evGW0@r2SCAN gives a Sn substitutional on Te (site 1 of 5) in diindium pentatelluride(I) (doped with 5% tin) a computed largest energy gap near the Fermi level of 0.990 eV and a computed highest occupied to lowest unoccupied eigenvalue gap of 0.990 eV.
r2SCANh gives Sn substituting for In (site 2 of 2) in In3Al3B2N8 [Cmm2] (1 in 6) (remark: doubtful: a hybrid seldom loses a moment, so this one has probably kept a false state from its start) a computed largest energy gap near the Fermi level of 1.128 eV, a computed highest occupied to lowest unoccupied eigenvalue gap of 0.000 eV, a net magnetic moment of the simulation cell (spin only) of 0.000 Bohr magnetons and a largest atomic spin magnetic moment of 0.000 Bohr magnetons.